Computed values

* α-cristobalite SiO2(101) surface with 4.9 single silanol groups per nm², C atom (bonded to 3 H and Ga; one of 2 alike) of intact adsorbed GaMe2Cl, surface concentration Γ = 0.61 nm⁻²: r²SCAN+rVV10 internuclear distance of the carbon-hydrogen bond 1.09 angstrom, internuclear distance of the carbon-gallium bond 1.94 angstrom, z − z(top heavy atom of the adsorbate-free surface) 2.7 angstrom